DFT results

r²SCAN+rVV10 run on a single Au adatom at an A step (with a square microfacet) of Zn(0001) (remark: this method missed its lab check on metal adatoms) finished: adsorption energy at the step's foot, from the free atom (negative if bound) = -3.891 eV
r²SCAN+rVV10 run on isolated In adatom at the B-type step (triangular microfacet) on Ru(0001) (remark: this method missed its lab check on metal adatoms; the slab's magnetism may be an artefact) finished: adsorption energy at the step's foot, from the free atom (negative if bound) = -4.167 eV
PBEsol run on isolated In adatom at the B-type step (triangular microfacet) on Pd(111) (remark: the same calculation in r2SCAN+rVV10 missed its lab check on metal adatoms; the program warned about an electronic state) finished: adsorption energy at the step's foot, from the free atom (negative if bound) = -4.728 eV
r²SCAN+rVV10 run on Hf monomer at a close-packed step on Ir(100) (remark: this method missed its lab check on metal adatoms) finished: adsorption energy at the step's foot, from the free atom (negative if bound) = -9.739 eV
PBEsol run on single Fe adatom at an A step (with a square microfacet) of Re(0001) (remark: the same calculation in r2SCAN+rVV10 missed its lab check on metal adatoms) finished: adsorption energy at the step's foot, from the free atom (negative if bound) = -5.845 eV
PBEsol run on single Fe adatom at an A step (with a square microfacet) of Os(0001) (remark: the same calculation in r2SCAN+rVV10 missed its lab check on metal adatoms) finished: adsorption energy at the step's foot, from the free atom (negative if bound) = -6.144 eV
PBEsol run on single Zn adatom at an A step (with a square microfacet) of Cu(111) (remark: the same calculation in r2SCAN+rVV10 missed its lab check on metal adatoms) finished: adsorption energy at the step's foot, from the free atom (negative if bound) = -1.971 eV
PBEsol run on single Mg adatom at an A step (with a square microfacet) of Pt(111) (remark: the same calculation in r2SCAN+rVV10 missed its lab check on metal adatoms) finished: adsorption energy at the step's foot, from the free atom (negative if bound) = -4.161 eV